## amorphous InGaZnO4 of low density (5.53 g/cm³), In atom (with a share of the trapped electrons; neighbours O at 2.11, 2.25 and 2.32 Å; nearest metal Ga at 3.12 Å; 3.23 Å from the defect) at interstitial H (charge -1; as a hydroxyl; nearest metals Ga at 2.3 Å, Ga at 2.4 Å, Ga at 3.0 Å, Ga at 3.0 Å and Ga at 3.1 Å)
r²SCAN results
remark: such values missed their lab check, which had only other elements; a learned potential made the glass; metals trap two of the electrons, and in HSE06 such forms are almost never as stable as charge +1; includes a lasting rearrangement of the glass
¹¹⁵In NMR quadrupolar coupling parameter C_Q: 210 MHz
asymmetry η$_Q$ of the quadrupole coupling tensor: 0.75

## amorphous In-Ga-Zn oxide (In:Ga:Zn = 4:2:3), In atom (bonded to 5 O; to 6 O without the defect; 2.13 Å from the defect) at an O vacancy holding one H (charge -1; as H on metal; the missing O was bonded to 1 In, 1 Ga and 2 Zn; nearest metals In at 1.4 Å, In at 2.1 Å, In at 2.1 Å, Zn at 3.0 Å and Ga at 3.4 Å)
LAK on r²SCAN geometries results
remark: such values missed their lab check, which had only other elements; a learned potential made the glass; metals trap two of the electrons, and in HSE06 such forms are almost never as stable as charge +1; the sign means little, as η is near 1
¹¹⁵In NMR quadrupolar coupling parameter C_Q: 245 MHz

## In$_2$O$_3$ (amorphous), In atom (bonded to 6 O; 3.79 Å from the defect) at an O vacancy (charge 0; the missing O was bonded to 4 In; nearest metals In at 1.6 Å, In at 1.8 Å, In at 2.4 Å, In at 2.5 Å and In at 3.7 Å)
LAK on r²SCAN geometries results
remark: such values missed their lab check, which had only other elements; a learned potential made the glass
¹¹⁵In NMR quadrupolar coupling parameter C_Q: 150 MHz

## a-In–Ga–Zn–O with cation ratio In:Ga:Zn = 5:1:3, In atom (bonded to 5 O; 3.70 Å from the defect) at an O vacancy holding two H (charge +2; as one H on metal and a hydroxyl; the missing O was bonded to 3 In and 1 Ga; nearest metals Ga at 1.8 Å, In at 2.3 Å, In at 2.3 Å, In at 2.3 Å and In at 3.5 Å)
r²SCAN results
remark: such values missed their lab check, which had only other elements; a learned potential made the glass
¹¹⁵In NMR quadrupolar coupling parameter C_Q: -295 MHz
asymmetry η$_Q$ of the quadrupole coupling tensor: 0.60

## a-In–Ga–Zn–O with cation ratio In:Ga:Zn = 4:1:1, In atom (bonded to 6 O at 2.11 to 2.42 Å), pristine, quenched model 4
HSE06 on r²SCAN geometries results
remark: such values missed their lab check, which had only other elements; a learned potential made the glass
¹¹⁵In NMR quadrupolar coupling parameter C_Q: -102 MHz